First-principles data

Within HSE12s, orthorhombic TaNi (#63) is found to have an average DOS within approximately ±0.2 eV of the Fermi level of 0.561 states/eV per atom and a Fermi velocity averaged over the Fermi surface of 3.253 10⁵ m/s.
Within LAK, tetragonal Y₃MoRu₄ (#123) is found to have an average DOS within approximately ±0.2 eV of the Fermi level of 0.570 states/eV per atom.
Within r2SCAN+SOC, rhombohedral LaScSe₂ (#160) (constrained to the YScSe₂ lattice) is found to have an average DOS within approximately ±0.2 eV of the Fermi level of 0.337 states/eV per atom and a Fermi velocity averaged over the Fermi surface of 3.502 10⁵ m/s.
TaIr5 (Cmmm) (-0.75% biaxial strain in the (001) plane) was studied in LDA (VWN), where its average DOS within approximately ±0.2 eV of the Fermi level equals 0.604 states/eV per atom.
Within AM05, Cu5Mg (R32) is found to have an average DOS within approximately ±0.2 eV of the Fermi level of 0.304 states/eV per atom.
cubic titanium monocarbide (under uniaxial strain of +1.5% in the [001] direction, other dimensions fixed) was studied in r2SCAN, where its average DOS within approximately ±0.2 eV of the Fermi level equals 0.128 states/eV per atom, its direction-averaged Drude plasma frequency equals 3.800 eV, its bare in-plane plasma frequency ωp,ab equals 3.800 eV, its Drude plasma energy ħω_p along the c axis equals 3.801 eV, its (ρλ)_avg over directions equals 23.48 10⁻¹⁶ Ω m² and its in-plane ρ0 × λ (⊥ c) equals 23.38 10⁻¹⁶ Ω m².
Within AM05, rhombohedral In₃AlN₃Sb (#160) is found to have an average DOS within approximately ±0.2 eV of the Fermi level of 0.150 states/eV per atom.
Within LDA, NbWSSe3 (P3m1) is found to have an average DOS within approximately ±0.2 eV of the Fermi level of 0.466 states/eV per atom.
Within HSE06, orthorhombic Ti₃Ru (#71) ((001) biaxial strain, ε = +1%) is found to have an average DOS within approximately ±0.2 eV of the Fermi level of 0.738 states/eV per atom, a Fermi velocity averaged over the Fermi surface of 3.163 10⁵ m/s, an energy relative to the unstrained structure of 3.059 meV atom⁻¹ and a half-trace of the in-plane stress tensor (compression negative) of 3.068 GPa.
Within AM05, orthorhombic NbW₃ (#71) (at 8 gigapascals) is found to have an average DOS within approximately ±0.2 eV of the Fermi level of 0.378 states/eV per atom and a Fermi velocity averaged over the Fermi surface of 8.125 10⁵ m/s.
monoclinic CrCuTe₄ (#10) ((100) biaxial strain, ε = +3%) was studied in r2SCAN+rVV10, where its average DOS within approximately ±0.2 eV of the Fermi level equals 0.299 states/eV per atom, its DOS spin polarization near EF equals -6.14 %, its highest spin magnetic moment among all atomic sites equals 3.234 μ_B, its energy relative to the unstrained structure equals 12.64 meV atom⁻¹ and its half-trace of the in-plane stress tensor (compression negative) equals 2.503 GPa.
Within r2SCAN-L, rhombohedral ordered GaAs₀.₄Sb₀.₆ (#160) is found to have an average DOS within approximately ±0.2 eV of the Fermi level of 0.028 states/eV per atom.